First-principles data

formula	space group	system	theory	remark	result
Ag3 As1 S4	Pmn21, #31	Nb substitutional on Ag (site 2 of 2), 1/12 substitution	GW (G0W0 from PBEsol)	-	calculated energy gap between occupied and unoccupied states 0.516 eV
SnSiGe2	P-4m2	C substituting for Ge (next to 4 Si), 1 in 16	DFT-LDA	-	calculated energy gap between occupied and unoccupied states 0.000 eV
Al5NAs3Sb	P1	Si substituting for Sb, 1 in 4	GGA-PBEsol	-	calculated energy gap between occupied and unoccupied states 0.000 eV
Pd1 Sc2	Fd-3m, #227	Hf substitutional on Sc (14-fold site), 1/16 substitution	HSE	-	calculated energy gap between occupied and unoccupied states 0.000 eV
As2 Ga5 In2 Sb5	Imm2, #44	P substitutional on As, 1/4 substitution	AM05	-	calculated energy gap between occupied and unoccupied states 0.000 eV
ordered Sn0.0625Si0.9375	Pmm2, #25	As substitutional on Si (site 2 of 11), 1/30 substitution	GGA-PBEsol	-	calculated energy gap between occupied and unoccupied states 0.000 eV
ordered AlP0.4As0.6	C2, #5	Se substitutional on As (site 1 of 2), 16.7% Se doping	HSE	-	calculated energy gap between occupied and unoccupied states 0.000 eV
Al6 C3 N2	R-3m, #166	Bi substitutional on Al (next to 3 C), 1/18 substitution	HSE	-	calculated energy gap between occupied and unoccupied states 0.000 eV; largest on-site spin moment 0.000 Bohr magnetons
brownmillerite-type Ca2Al2O5	-	Pd substitutional on Ca, 1/8 substitution	r²SCAN	-	calculated energy gap between occupied and unoccupied states 1.269 eV
ordered BiSbS0.5Te2.5	P-1, #2	Sn substitutional on Sb, 1/6 substitution	HSE06+D3(BJ)	-	calculated energy gap between occupied and unoccupied states 0.000 eV
B1 Ga2 N3	Imm2, #44	neutral Ga on the N site (next to 1 B), cell size N_atoms = 30	DFT-LDA	-	calculated energy gap between occupied and unoccupied states 0.839 eV
Mg1 Pb1 S1 Se1	P-6m2, #187	neutral Pb on the Se site, cell size N_atoms = 32	HSE	-	calculated energy gap between occupied and unoccupied states 0.000 eV
Nb2 Ru1 Si2	C2/m, #12	-	AM05	-	calculated energy gap between occupied and unoccupied states 0.000 eV
B4 Mg1	Pnma, #62	Sn substitutional on B (5-fold site), 1/32 substitution	r²SCAN	-	calculated energy gap between occupied and unoccupied states 0.000 eV
Ba3 O1 Sn1	Imma, #74	P substitutional on O, 12.5% P doping	GGA-PBEsol	-	calculated energy gap between occupied and unoccupied states 0.000 eV
half-Heusler YPdBi	F-43m	neutral Y-on-Bi antisite, 24-atom cell	TM	-	calculated energy gap between occupied and unoccupied states 0.000 eV
As4 Ni3 Pd1 Ti1 Zr2	P1, #1	neutral As vacancy (9-fold site), cell size N_atoms = 33	GGA-PBEsol	-	calculated energy gap between occupied and unoccupied states 0.000 eV
Ir1 Mg1 Ni2 O6	R3, #146	Sn substitutional on Ni (site 1 of 2), 1/8 substitution	HSE	doubtful	calculated energy gap between occupied and unoccupied states 0.000 eV; cell spin magnetic moment 4 Bohr magnetons; largest on-site spin moment 1.606 Bohr magnetons
As2 Ge1 Te4	R-3m, #166	Mn substitutional on Te (3-fold site), 1/16 substitution	HSE	doubtful: the moment doesn't fit the electron count, so bands are partly filled on this k-mesh	calculated energy gap between occupied and unoccupied states 0.000 eV; cell spin magnetic moment 3.75 Bohr magnetons; largest on-site spin moment 4.298 Bohr magnetons
Ge3 Si1 Sn2	P1, #1	-	r²SCAN	-	calculated energy gap between occupied and unoccupied states 0.000 eV
As1 Ga2 In4 Sb5	P3m1, #156	Pb substitutional on In (site 2 of 4), 1/12 substitution	HSE	-	calculated energy gap between occupied and unoccupied states 0.000 eV
wolframite-type ScTaO4	P2/c	Mo substituting for Ta, 1 in 4	DD-r2SCANH	-	calculated energy gap between occupied and unoccupied states 2.703 eV; cell spin magnetic moment 1 Bohr magnetons; largest on-site spin moment 0.856 Bohr magnetons
CdHgS2	I-42d	neutral Cd-on-Hg antisite, 32-atom cell	vdW-DF2	-	calculated energy gap between occupied and unoccupied states 0.194 eV
Al2 O4 Sr1	P63, #173	N substitutional on O (site 2 of 4), 1/24 substitution	HSE	-	calculated energy gap between occupied and unoccupied states 3.097 eV; cell spin magnetic moment 1 Bohr magnetons; largest on-site spin moment 0.636 Bohr magnetons